Computed values

| Compound | Method | Remark | Result |
|---|---|---|---|
| the gas-phase ligand exchange WF6 + AlCl3 → WClF5 + AlCl2F | ωB97M-V//ωB97X-D3(BJ) | not checked against measurements | reaction enthalpy ΔHr (298 K) 18.7 kJ mol⁻¹; reaction Gibbs energy ΔrG at 100 °C and 1 bar 10.2 kJ mol⁻¹; reaction Gibbs energy ΔrG at 200 °C and 1 bar 7.9 kJ mol⁻¹; reaction Gibbs energy ΔrG at 300 °C and 1 bar 5.6 kJ mol⁻¹; reaction Gibbs energy ΔrG at 400 °C and 1 bar 3.3 kJ mol⁻¹ |
| gas-phase reaction Hf(NMe2)3(OEt) → Hf(NMe2)3(OH) + C2H4 | PBE0-D3(BJ) | not checked against measurements | ΔrH(298 K) 76.4 kJ mol⁻¹; reaction entropy change at 298 K, 1 bar 161 J/(mol K) |